Simulation summary

TASK on r2SCAN geometries run on heavily thallium-doped Si3Ge (P-4m2) with 12.5% germanium-site substitution (1.5×10²¹ cm⁻³), ordered alloy supercell, periodic charge-neutral doping, pristine r2SCAN lattice constants, SOC not included (remark: not checked against measurements; the mass is rough, as the band is strongly mixed) finished: ratio of doped to pristine band group velocity at the Fermi level, with supercell folding corrected for = 0.99
PBEsol ΔSCF on r2SCAN+rVV10 geometries run on bare Pt(111), Si atom (bonded to N and 3 C) of intact adsorbed SiMe3(NMe2), coverage 0.94 per nm² (remark: not checked against measurements) finished: core-level Si 2p3/2 binding-energy shift (relative to Si bonded to N and 3 C in gaseous SiMe3(NMe2), after adding the adsorbate-free surface's work function) = 0.49 eV
DFT-PBEsol run on a-SiO2 (4.1 OH/nm²), band of the Si-O stretch of OH bonded to Si (mixed with the motion of the slab's own bonds; the lower in wavenumber of 2 such; 2 modes per cell) at the reacting site after the step O-H* + SiH3(NiPr2) → O-SiH3* + HNiPr2, slab model with a cell area of 1.5 nm² (remark: not checked against measurements; one small patch, and a learned potential made the glass; the product may have lower forms; rough, from few k-points) finished: per-cell infrared absorption intensity summed over x and y in the surface plane = 310 km/mol
RPBE ΔSCF on r2SCAN+rVV10 geometries run on clean Ir(111), N atom (in C8H20N2Si; bonded to 2 C and Si) of reacted SiH2(NEt2)2 (split into C8H20N2Si (on Ir) and 2 × H (on Ir)), adsorbate coverage of 0.63 per nm² (remark: not checked against measurements; other products may be lower) finished: core-level N 1s binding-energy shift (relative to N bonded to 2 C and Si in gaseous SiH2(NEt2)2, after adding the adsorbate-free surface's work function) = -0.07 eV
DFT-r2SCAN run on interstitial O at the Σ7 (21-30) twin boundary in WC-type TaN, site of lowest segregation energy, one solute atom per 0.90 nm² finished: shortest O-Ta distance from the solute = 2.17 Å, shortest O-N distance from the solute = 2.73 Å, net atomic charge of the O solute (Bader) = -1.36 e, volume of the Voronoi polyhedron around the O solute = 12.7 Å^3
r2SCAN+rVV10//rev-vdW-DF2 run on H transfer from adsorbed H2O to the surface, leaving adsorbed OH, on Ru(0001) already bearing 1.9 MeCp ligands per square nanometer, periodic surface cell of 1.59 square nanometres (remark: the same calculation in rev-vdW-DF2 missed its lab check on clean surfaces' barriers; any barrier to entering the layer is left out) finished: TS energy vs. gas-phase reactant = 0.03 eV
RPBE-D3//r2SCAN+rVV10 run on SiH3(NMe2) adsorbed on bare NiO(100), coverage 0.73 per nm², intact (remark: not checked against measurements; no Hubbard U) finished: E_slab+ads − E_slab − E_ads,free = -1.73 eV
DFT-r2SCAN run on cubic indium oxide, substitutional Na impurity at the In site (NaIn), In site in a shell of 6 O, mean radius 2.18 Å, charge states -1 and -2 with net moments of 1 μB and 0 μB respectively (remark: one charge is never the lowest (negative U); such energies were too low in their lab check) finished: vertical transition energy for radiative electron capture, initial charge state -1 = 0.77 eV
r2SCAN+rVV10 run on Al_3 cluster on a 1T-HfS2 monolayer, energetically best mounded or standing shape (remark: the heaped form may be barely stable, or a saddle) finished: minimum Al–Al distance within the cluster = 2.82 Å, shortest adsorbate–S(surface) distance = 2.42 Å, qB(cluster) = 2.65 e, net spin magnetization of the cluster by Hirshfeld partitioning = 0.0 Bohr magnetons, E_adh (vs. isolated cluster at its as-adsorbed geometry, positive if bound) = 3.21 eV
ωB97M-V//r2SCAN+rVV10 run on fluorinated β-Ga2O3(010), with 11.6 F per nm², ligand transfer F* + SiBr4 → Br* + SiFBr3, which hands Br to a top Ga atom (originally bonded to 3 F and 2 O), 1.37 nm² cell (remark: not checked against measurements; the surface is metastable, as it has a lower form) finished: ΔE of the deepest bound state found vs. the separated reactants = -1.93 eV, E(separated products) − E(most strongly bound state found) = 0.81 eV
HSE06 on r2SCAN geometries run on amorphous In-Ga-Zn oxide (In:Ga:Zn = 5:1:6), O atom (bonded to 3 In and 1 Zn; 2.75 Å from the defect) at an O vacancy with one H 2.6 Å away (charge -1; as H on metal; the missing O was bonded to 2 In and 2 Zn; the metals nearest to the vacant site are In at 1.6 Å, In at 1.9 Å, Zn at 2.6 Å, Zn at 2.7 Å and Zn at 2.9 Å) (remark: such values missed their lab check; a learned potential made the glass; it may ionize in a larger cell; metals trap two of the electrons, and in HSE06 such forms are almost never as stable as charge +1) finished: ¹⁷O quadrupolar coupling constant C_Q = 1.82 MHz
harmonic transition-state theory on r2SCAN+rVV10//rev-vdW-DF2 run on surface reaction SiBr(CH3)2_ads → Si(CH3)2_ads + Br_ads on single-crystal W(110) (remark: the same calculation in rev-vdW-DF2 missed its lab check on barriers) finished: log10 of the forward rate coefficient in s⁻¹ at 200 °C = 11.9, log10 of the forward rate coefficient in s⁻¹ at 300 °C = 11.9, log10 of the forward rate coefficient in s⁻¹ at 400 °C = 11.9, log10 of the reverse rate constant in s⁻¹ at 300 °C, per site at unit coverages = -16.7
r2SCAN with a full core hole run on amorphous In-Zn oxide (In:Zn = 1:2), O atom (neighbours Zn at 2.02 Å (which has 4 O), Zn at 2.06 Å (4 O), Zn at 2.08 Å (4 O), In at 2.13 Å (5 O); 2.32 Å from the defect) at an O vacancy (charge +2; the missing O was bonded to 3 In and 2 Zn; nearest metals Zn at 2.2 Å, In at 2.4 Å, In at 2.4 Å, Zn at 2.4 Å and In at 2.6 Å) (remark: such values missed their lab check; a learned potential made the glass) finished: ΔE_onset (O K-edge XAS, relative to the same atom without the defect) = 0.33 eV, O K-edge absorption centroid shift relative to the same atom without the defect = -0.26 eV
DFT-HSE06 run on GaN (gallium nitride), substitutional Mn impurity at the Ga site adjacent to the F interstitial (Mn_Ga–F_i), charge +1, spin 1, about Cs symmetry, nucleus: Ga with 4 N at 1.93 to 1.98 Å, 3.23 Å from the atom with the most spin, mean of 2 alike (remark: may be spin-contaminated; the isotropic part lacks core polarization) finished: gallium-69 hyperfine parameter along the principal axis of weakest coupling = 35.2 MHz, ⁶⁹Ga A-tensor eigenvalue of intermediate magnitude = 36.1 MHz, largest-magnitude principal value of the ⁶⁹Ga hyperfine tensor = 38.3 MHz
RPBE on rescaled r2SCAN geometries run on tetragonal Pt2Si (diplatinum silicide) [I4/mmm, tetragonal], suspended (112)-oriented film, 1.83 nm in thickness,, 9-monolayer film, J ∥ [11-1], 300 K (remark: not checked against measurements) finished: conductance per unit width in the ballistic limit (Fermi energy shifted by -0.2 eV) = 11.7 G₀/nm, conductance per unit width in the ballistic limit (Fermi energy shifted by -0.1 eV) = 11.8 G₀/nm, conductance per unit width in the ballistic limit (Fermi energy shifted by +0.1 eV) = 13.6 G₀/nm, conductance per unit width in the ballistic limit (Fermi energy shifted by +0.2 eV) = 13.6 G₀/nm
transition-state theory on r2SCAN+rVV10 run on GeS2 glass, one Kr atom, at one cell's bottleneck, in a ring of 12 Ge and 12 S atoms, centred 2.74 Å from the nearest atom of the undisturbed glass, closest contact Kr to S 3.21 Å (remark: not checked against measurements; a learned potential made the glass; uncertain by an order of magnitude or more; a real film may be far more permeable) finished: common logarithm of that cell's permeation coefficient in mol/(m s Pa) for a dilute gas at 25 °C = -19.7, common logarithm of that cell's permeation coefficient in mol/(m s Pa) for a dilute gas at 200 °C = -17.5, common logarithm of that cell's permeation coefficient in mol/(m s Pa) for a dilute gas at 400 °C = -16.4